crystal & symmetry & case & theory & nearest-neighbor C-S distance (charge state +4) [Å] & displacement of C from the lattice site in charge state +4 [Å] & nearest-neighbor C-S distance (charge state +3) [Å] & displacement of C from the lattice site in charge state +3 [Å] & nearest-neighbor C-S distance (charge state +2) [Å] & displacement of C from the lattice site in charge state +2 [Å] \\
\hline
ordered ZnSe0.25S0.75 & P-43m, no. 215 & carbon atom occupying a sulfur lattice site, alloy with ordered site occupancies & DD-RSH-CAM & 1.68 & 2.48 & 1.76 & 2.31 & 1.69 & 1.24 \\